Computed values

Task: estimate the r2SCAN result for interstitial F next to a vacancy of Cu in CuAl (space group C2/m) (vacancy on the 4i Cu site whose nearest neighbor is Al at 2.49 Å, cell with β = 125°).
Answer: relaxation volume V_rel calculated with a supercell of 240 lattice sites 3.8 Å^3, d_min(defect–Al) 1.88 Å, F–vacancy-centre distance 1.57 Å and net atomic charge of the F defect atom from Bader analysis -1.07 e

Q: What does RPBE//r2SCAN+rVV10 give for the ligand transfer F* + SiCl2(CH3)2 → Cl* + SiFCl(CH3)2, which hands Cl to a top Ga atom (originally bonded to 3 F and 2 O) on fluorinated β-Ga2O3(010), θ(F) = 11.6 nm⁻² (1.37 nm² slab cell) (remark: not checked against measurements; the surface is metastable, as it has a lower form)?
A: The initial-state adsorption energy E_ads (negative values indicate binding) is 0.28 eV and the ΔE from separated reactants to adsorbed products, prior to desorption is 0.04 eV.

Task: estimate the HISS result for an arsenic atom occupying an oxygen lattice site in wurtzite ZnO (spin state with total moment 0 μB for defect charge +3 and 1 μB for defect charge +2) (remark: it has rearranged away from the named sites; the same atoms are lower as another defect; a lower electronic state was found; one charge is never the lowest (negative U); one vibration describes it poorly; from an extrapolated curve; such barriers missed their lab check, and real ones can be far lower).
Answer: classical barrier to electron trapping by the defect in charge state +3, from configuration-coordinate curves 0.09 eV, Marcus electron-capture barrier, q = +3 0.02 eV and Marcus barrier for hole capture in charge state +2 0.01 eV

Task: estimate the r2SCAN+rVV10 with HSE06 band edges result for a sodium atom occupying a zinc lattice site in MgZnSe2 (space group P-4m2) (chemically ordered alloy) (remark: this method missed its lab check on levels).
Answer: zero-phonon line for electron capture in charge state 0 2.27 eV, dFC (electron capture, initial charge state 0) 0.45 eV, mean phonon energy ħω for electron capture at q = 0 27 meV, lower limit of the Huang-Rhys parameter for electron capture at q = 0 16.7, classical barrier for nonradiative electron capture in the 0 charge state 1.84 eV and 300 K emission peak width (FWHM) for capture of a CBM electron by the 0 charge state 0.37 eV

Task: estimate the RPBE result for an N dangling bond bonded to three Al in the Al2O3/Al0.25Ga0.75N(0001) interfacial region (1.1 Å into the Al0.25Ga0.75N from interface 2, the N face, (000-1), of Al0.25Ga0.75N against Al2O3, total charge 0, reaction: N-H + H′2 → N-H′ + HH′) (remark: one path at one site in one model; not checked against measurements).
Answer: barrier for the forward reaction 1.85 eV, Ea,rev 1.85 eV and reaction energy, ΔE 0.00 eV

Q: What does PBE0-D3(BJ)/SMD//B3LYP-D4 give for the aqueous cleavage of the Si-N bond of SiCl(OH)2-NHSiH3 (a cluster model of nitride with leftover Cl) by water (helped by NH3) (3 extra explicit H2O, [etchant] = 1 M, associative pathway) (remark: this method missed its lab check)?
A: The Gibbs free energy of the reactant complex relative to the separated reactants at 25 °C is 4.0 kJ/mol, the ΔG‡(TS1) relative to separated reactants (Si–O formation + 2 H transfers, 25 °C) is 43.1 kJ/mol, the Gibbs free energy of the first intermediate (adduct) relative to the separated reactants at 25 °C is 7.1 kJ/mol, the ΔG‡(TS2, H transfer) measured from the separated reactants at 25 °C is 58.0 kJ/mol, the Gibbs free energy of the second intermediate (adduct) relative to the separated reactants at 25 °C is -4.7 kJ/mol and the TS3 free energy vs. free reactants (H transfer with Si-N bond rupture, 25 °C) is 16.0 kJ/mol.

Task: estimate the PBE0-D3(BJ) on r2SCAN+rVV10 geometries result for one triplet O2 molecule in amorphous Na2Si2O5 (at one cell's bottleneck, centred 0.59 Å from the nearest atom of the undisturbed glass, closest contact O to O 2.21 Å) (remark: not checked against measurements; a learned potential made the glass; bonds of the glass change; the search can miss sites where the gas takes an electron or reacts; a lower path may be missing).
Answer: activation energy of permeability (peak of the lowest-barrier path across the glass, gas-phase reference) 1.65 eV and diffusion activation energy ED (maximum along the most favourable pathway through the glass, measured from the most stable site) 1.42 eV

Q: What does r2SCAN ΔSCF on r2SCAN+rVV10 geometries give for a C atom (bonded to H and 2 C, and to Ru of the surface; one of 4 alike) of intact adsorbed NiCp2 on bare Ru(0001) (coverage 0.99 per nm²) (remark: its lab check passed, but had no case like this; partly dissociated, with a bond stretched by over 18%)?
A: The C 1s binding energy (referenced to the Fermi level, calibrated to one measured line) is 283.87 eV.

Q: What does RPBE give for Sn→Al substitution (Sn in place of Al) at the Σ3 (111)[1-10] symmetric tilt GB in CsCl-structure NiAl (area per solute atom of 0.57 nm²) (remark: not checked against measurements; the fracture surfaces are metastable)?
A: The Rice-Wang strengthening energy per solute atom (positive = strengthening, negative = embrittling), solute in its most stable site on either fracture surface is -1.33 eV.

Q: What does r2SCAN give for a niobium atom occupying a zirconium lattice site in ZrC (space group Fm-3m)?
A: The net Bader charge of niobium is 1.91 e, the local magnetic moment on Nb is 0 Bohr magnetons, the trace of the relaxation volume tensor is -4.3 Å^3 and the closest Nb-C contact is 2.30 Å.

Q: What does r2SCAN+rVV10 give for polar orthorhombic (Pca21) ZrO2 ((101) film at -2% biaxial strain, uniform polarization reversal with the polar and spacer layers swapping roles) (remark: this method missed its lab check; real films switch at far lower fields)?
A: The intrinsic coercive field for forward switching, from the steepest slope of the energy path is 8.8 MV/cm and the Ec (intrinsic, max. path slope, backward) is 8.8 MV/cm.

Task: estimate the r2SCAN+rVV10 result for a C atom (in CH3; bonded to 3 H, and to Ga of the surface; one of 2 alike) of reacted AlMe3 (split into CH3Al (on Ga and N) and 2 × CH3 (on Ga)) on bare, unpassivated (10-10) GaN (coverage = 1.01/nm2) (remark: other products may be lower).
Answer: bond length d(C-H) 1.09 Å, interatomic distance of the C-Ga bond (adsorbate to substrate) 1.98 Å and z − z(top heavy atom of the adsorbate-free surface) 2.0 Å